Simulation summary

Calculations on the reaction Ti(CH3)2Cp2* → Ti(cyclo[CCHCHCHCH])(CH3)2(Cp)* + H* on Si-terminated C54-TiSi2(111) precovered with 17.6 Ti per nm² (1.82 nm² cell) with rev-vdW-DF2 (remark: this method missed its lab check on clean surfaces' barriers; the program warned about an electronic state; it may split as it lands; the barrier may be too low, as DFT didn't follow the whole path) yield an activation energy (E_a) relative to the adsorbed reactant state of 0.07 eV. With rev-vdW-DF2, we obtain for CH2NC* decomposition to CH2* and CN* over the N-terminated (10-11) facet of epsilon-TaN (remark: this method missed its lab check) an activation energy (E_a) relative to the adsorbed reactant state of 0.96 eV. Calculations on CF4(a) → CF3(a) + F(a) on the Rh(211) facet with RPBE//rev-vdW-DF2 yield an activation energy (E_a) relative to the adsorbed reactant state of 1.54 eV and an E_TS relative to the gas-phase reactant of 1.63 eV. Calculations on the reaction Al(acac)(CH3)* → Al(CH3)* + acac* on Ru(0001) (acac: acetylacetonate) with r2SCAN+rVV10//rev-vdW-DF2 (remark: the same calculation in rev-vdW-DF2 missed its lab check) yield an activation energy (E_a) relative to the adsorbed reactant state of 1.14 eV. Calculations on the reaction Sc(cyclo[CCHCHCHCH])Cp2* → ScCp2* + cyclo[CCHCHCHCH]* on Al/Sc-terminated Al3Sc(111) with RPBE//rev-vdW-DF2 (remark: the surface itself rearranges) yield an activation energy (E_a) relative to the adsorbed reactant state of 0.62 eV. Calculations on the reaction COOH* → CO* + OH* on Mo/N-terminated β-Mo2N(001) with r2SCAN+rVV10//rev-vdW-DF2 (remark: the same calculation in rev-vdW-DF2 missed its lab check) yield an activation energy (E_a) relative to the adsorbed reactant state of 0.19 eV. Calculations on the reaction cyclo[C(CH2)CCCHCH]* → CH2C(C)CHCHC* on Sc/Si-terminated ScSi(010) (axes c < a < b) with RPBE//rev-vdW-DF2 yield an activation energy (E_a) relative to the adsorbed reactant state of 1.07 eV. Calculations on the reaction CoH* → Co* + H* on Si-terminated CoSi2(111) with RPBE//rev-vdW-DF2 yield an activation energy (E_a) relative to the adsorbed reactant state of 0.17 eV. With RPBE//rev-vdW-DF2, we obtain for the reaction SiH2OC(CH3)(CHC(CH3)(O))* → acac* + SiH2* on Ni/Si-terminated NiSi(010) (axes b < a < c) (acac: acetylacetonate) an activation energy (E_a) relative to the adsorbed reactant state of 0.09 eV. Calculations on CH2CHCHC(a) → CHCHCHC(a) + H(a) on the Ir(111) facet with RPBE//rev-vdW-DF2 yield an activation energy (E_a) relative to the adsorbed reactant state of 0.60 eV. With rev-vdW-DF2, we obtain for CH2C(O)CHCO(a) → CHC(O)CHCO(a) + H(a) on the Co(0001) facet (remark: this method missed its lab check) an activation energy (E_a) relative to the adsorbed reactant state of 0.81 eV. With rev-vdW-DF2, we obtain for the fragmentation of the cyclic adsorbate C(CH2CH3)(SiCl3)CHCHCHCH into ethyl-Cp and SiCl3 adspecies on the silicon-terminated (111) facet of NiSi2 (remark: this method missed its lab check) an activation energy (E_a) relative to the adsorbed reactant state of 1.47 eV and an E_TS relative to the gas-phase reactant of 0.53 eV. With RPBE//rev-vdW-DF2, we obtain for CH3NH2* dissociation to CH2NH2* + H* on Si-terminated PtSi(011) (cell axes ordered b < a < c) (remark: the barrier may be too low, as DFT didn't follow the whole path; a much lower path may exist) an activation energy (E_a) relative to the adsorbed reactant state of 1.54 eV and an E_TS relative to the gas-phase reactant of 0.64 eV. With rev-vdW-DF2, we obtain for CH3CCH2(a) → CH3CCH(a) + H(a) on the W(110) facet (remark: this method missed its lab check; the saddle is mainly another motion than the bond's breaking) an activation energy (E_a) relative to the adsorbed reactant state of 0.06 eV. Calculations on CCHCHC* → 2 CHC* on N/Ti-terminated TiN(100) with optB88-vdW//rev-vdW-DF2 (remark: the same calculation in rev-vdW-DF2 missed its lab check; a much lower path may exist) yield an activation energy (E_a) relative to the adsorbed reactant state of 1.74 eV. With RPBE//rev-vdW-DF2, we obtain for the reaction CCHCHCHCO* → CHCHCHC* + CO* on Ni(111) an activation energy (E_a) relative to the adsorbed reactant state of 0.42 eV.